{"compound": "aqueous conversion of [MoF3(OH)(H2O)2] (distorted octahedral, triplet) to [MoF3(OH)(H2O)2] (octahedral, singlet)", "method": "PBE0-D3(BJ)/SMD//B3LYP-D4 with no outer waters", "remark": "not checked against measurements", "ΔG°(25 °C) [kJ mol⁻¹]": 92.7}
{"compound": "aqueous conversion of [Al(HCO3)(OH)(H2O)4]⁺ (octahedral, singlet, ligand bound by 1 O, protonated at O) to [Al(HCO3)(OH)(H2O)3]⁺ (trigonal bipyramidal, singlet, ligand bound by 1 O, protonated at O)", "system": "balanced by liquid water; ligand, in any protonation state: carbonate", "method": "r²SCAN-D4/SMD//B3LYP-D4 with no outer waters", "remark": "not checked against measurements", "ΔG°(25 °C) [kJ mol⁻¹]": 18.8}
{"compound": "the aqueous conversion of [YF(H2O)7]²⁺ (dodecahedral, singlet) to [YF(H2O)6]²⁺ (pentagonal bipyramidal, singlet)", "system": "balanced by liquid water", "method": "LC-ωPBE-D3(BJ)/SMD//B3LYP-D4 with no outer waters", "remark": "not checked against measurements", "ΔG°(25 °C) [kJ mol⁻¹]": 8.1}
{"compound": "the aqueous conversion of [Fe(NH2OH)3(H2O)3]³⁺ (octahedral, sextet, ligand bound by 3 O on N, protonated at amine N ×3) to [Fe(NH2OH)3(H2O)3]³⁺ (octahedral, doublet, ligand bound by 3 O on N, protonated at amine N ×3)", "system": "ligand, in any protonation state: hydroxylamine", "method": "ωB97M-V/SMD//B3LYP-D4 with no outer waters", "remark": "not checked against measurements", "ΔG°(25 °C) [kJ mol⁻¹]": 63.7}
{"compound": "aqueous conversion of [Mn(OH)2(H2O)4]⁺ (octahedral, quintet) to [Mn(OH)2(H2O)3]⁺ (square pyramidal, quintet)", "system": "balanced with H2O(l)", "method": "ωB97M-V/SMD//B3LYP-D4 with no outer waters", "remark": "not checked against measurements", "ΔG°(25 °C) [kJ mol⁻¹]": 8.3}
{"compound": "aqueous conversion of [Bi(C3H4N2)(H2O)7]³⁺ (dodecahedral, singlet, ligand bound by 1 ring N, protonated at ring N) to [Bi(C3H4N2)(H2O)6]³⁺ (pentagonal bipyramidal, singlet, ligand bound by 1 ring N, protonated at ring N)", "system": "balanced by liquid water; ligand, in any protonation state: pyrazole", "method": "PBE0-D3(BJ)/SMD//B3LYP-D4 with no outer waters", "remark": "not checked against measurements", "ΔG°(25 °C) [kJ mol⁻¹]": 10.1}
{"compound": "aqueous conversion of [VOCl(H2O)4]⁺ (distorted octahedral, doublet) to [VOCl(H2O)3]⁺ (square pyramidal, doublet)", "system": "balanced with H2O(l)", "method": "LC-ωPBE-D3(BJ)/SMD//B3LYP-D4 with no outer waters", "remark": "not checked against measurements", "ΔG°(25 °C) [kJ mol⁻¹]": 9.1}
{"compound": "aqueous conversion of [Ce(NH3)(OH)(H2O)6]²⁺ (distorted square antiprismatic, doublet) to [Ce(NH3)(OH)(H2O)5]²⁺ (pentagonal bipyramidal, doublet)", "system": "balanced with H2O(l)", "method": "PBE0-D3(BJ)/SMD//B3LYP-D4 with no outer waters", "remark": "not checked against measurements", "ΔG°(25 °C) [kJ mol⁻¹]": -1.3}